Calculated properties

Formula, System, Method, Remark, ¹⁷O quadrupolar coupling constant C_Q [MHz]
a-InGaZnO4 at a low density of 5.53 g/cm³, "O atom (bonded to 3 In; to 4 In without the defect; 2.38 Å from the defect) at an O vacancy (charge 0; the missing O was bonded to 3 In and 1 Ga; nearest metals In at 1.7 Å, Ga at 1.8 Å, In at 2.4 Å, In at 2.6 Å and Zn at 3.3 Å)", LAK on r2SCAN geometries, such values missed their lab check; a learned potential made the glass, 4.36